| formula | symmetry | system | theory | remark | result |
|---|---|---|---|---|---|
| alpha-aluminum oxide | - | native aluminum interstitial, charge +3, S6 symmetry, atom: the defect's Al, with 6 O and 2 Al as neighbours | HSE06 at r²SCAN's lattice | - | single-atom (Einstein) wavenumber (stiffest axis, with all other atoms held) 648 cm-1 |
| Re (rhenium) | No. 194 | pure shear stress on the (0001) plane in the [2-1-10] direction | PBEsol | in r2SCAN the structure is unstable, or nearly so, even before it's strained | true shear stress (at 1.4% shear strain) 2.46 GPa; true shear stress (at 3.5% shear strain) 6.07 GPa; true shear stress (at 7% shear strain) 11.8 GPa; true shear stress (at 10.5% shear strain) 16.4 GPa; true shear stress (at 12.2% shear strain) 17.8 GPa; true shear stress (at 14% shear strain) 18.2 GPa |
| α-quartz silicon dioxide | No. 154 | silicon-site osmium, charge -1, spin 3/2, about C2 symmetry, nucleus: O with 2 Si at 1.60 to 1.62 Å, 4.36 Å from the atom with the most spin, mean of 2 alike | r²SCAN on HSE06 geometries | - | quadrupole coupling eQVzz/h of ¹⁷O -4.75 MHz; net spin on the atom (in its Voronoi cell) 0.003 electrons |
| 5-atom Ag nucleus on a Rh(111) substrate | - | unreacted with the surface | r²SCAN+rVV10 | this method missed its lab check; the slab's magnetism may be an artefact | energy of the heaped or upright form less the flat-lying form 0.79 eV |
| gas-phase protolysis of the aluminum complex Al(CH<sub>3</sub>CH(CH<sub>3</sub>)O)(CH<sub>3</sub>)Cl by HCl to give Al(CH<sub>3</sub>CH(CH<sub>3</sub>)O)Cl<sub>2</sub> + CH<sub>4</sub> | - | - | ωB97X-D3(BJ) | - | Al-Cl distance (new bond in the first product) 2.07 Å; Al-Cl Mayer bond order (new bond in the first product) 1.24; Hirshfeld charge on the Al in the first product 0.59 e; H-C distance (new bond in the second product) 1.10 Å; H-C Mayer bond order (new bond in the second product) 1.00 |
| gas-phase conversion of Ga(CH<sub>3</sub>)<sub>3</sub> to Ga(CH<sub>3</sub>)<sub>2</sub>(PH<sub>2</sub>) via protonolysis by PH<sub>3</sub> with release of CH<sub>4</sub> | - | - | transition-state theory with Eckart tunneling on ωB97M-V//ωB97X-D3(BJ) | this method missed its lab check on rates | log10 of the rate constant in cm³ molecule⁻¹ s⁻¹ (100 °C, high-pressure limit) -29.5; log10 of the rate constant in cm³ molecule⁻¹ s⁻¹ (200 °C, high-pressure limit) -26.2; log10 of the rate constant in cm³ molecule⁻¹ s⁻¹ (300 °C, high-pressure limit) -23.9; log10 of the rate constant in cm³ molecule⁻¹ s⁻¹ (400 °C, high-pressure limit) -22.2 |
| Si (silicon) | - | complex of bismuth at a substitutional site and tellurium at a substitutional site, spin-polarized, total moment 0 μB at charge state +1 and 1 μB at charge state 0 | HISS | it has rearranged away from the named sites; depends on the cell's size; from an extrapolated curve; such barriers missed their lab check, and real ones can be far lower | classical capture barrier from the configuration-coordinate curves (electron capture at charge +1) 0.02 eV |
| gas-phase ligand exchange Ru(C2H5)Cp(CO)2 + Al(CH3)3 → Ru(C2H5)(CH3)(CO)2 + Al(CH3)2Cp | - | - | ωB97X-D3(BJ) | - | Al-C distance (new bond in the second product) 2.26 Å; Al-C Mayer bond order (new bond in the second product) 1.88; Hirshfeld charge on the Al in the second product 0.50 e |